Crystal, Symmetry, Theory, Lowest Γ-point phonon frequency excluding acoustic modes (imaginary reported as negative) [cm-1]
FePdNi, #107, PBEsol, 143.0
Li4CaSb2, #166, PET-MAD-S 1.6 (machine-learned potential), 67.31
CaH2PbO2Br2, #8, MACE-MPA-0 (machine-learned potential), 46.64
TiTa2Mo, #71, PBEsol, 134.5
Ni3AuBi8, #148, MACE-MPA-0 (machine-learned potential), 27.68
Rh2Pd13, #2, SevenNet-l3i5 (machine-learned potential), 83.70
Pd5AgSn3, #193, PBEsol, -28.30
Nb2Ni2GeSi, #26, PET-OMat-S (machine-learned potential), 95.24
ScInS2, #194, PET-OMat-S (machine-learned potential), 32.82
Mg2BiN, #166, PET-MAD-S 1.6 (machine-learned potential), 23.66
Mg2Pd3Sn, #164, PET-OMat-S (machine-learned potential), 75.05
Rh3NiGa2, #164, PBEsol, 102.4
Fe2Ni5, C2/m, MACE-MPA-0 (machine-learned potential), 116.2
Ba2PN3, P-1, MACE-MPA-0+D3(BJ) (machine-learned potential), 62.53
W2Rh3Zn, #123, PBEsol, 85.06
Mg2La2Sb2N, I4/mmm, PBEsol, 71.06
Sc4FeTe, C2/c, SevenNet-l3i5 (machine-learned potential), 65.96
BaRhPdSb2, P4/nmm, PET-MAD-S 1.6 (machine-learned potential), 27.76
CaZnP, C2/m, PET-OMat-S (machine-learned potential), 111.7
Ti2CoNiSi2, Pmc21, MACE-MPA-0 (machine-learned potential), 122.7
ordered Cs0.5Li0.5I, #129, PBEsol+SOC, 20.60
AgBi2F8, #12, r2SCAN, 38.92
Ba5Mg, #123, PET-MAD-S 1.6 (machine-learned potential), 28.27
Ca3TaN3, #63, PBEsol, 36.91
Y3RuNi2, #123, PBEsol, 66.51
AuAsTe, Cm, PBEsol, 85.25
TaCo5Al4, #123, MACE-MPA-0 (machine-learned potential), 70.21
Y2CI2, #166, rVV10, 56.66
Cs2K2HgSb2, #166, PBEsol, 20.24
RhNi4, #139, MACE-MPA-0 (machine-learned potential), 108.5
Ba5ZnIn2, #55, SevenNet-0 (machine-learned potential), 23.47
Fe3Co3Ni, I4mm, PET-OMat-S (machine-learned potential), 69.52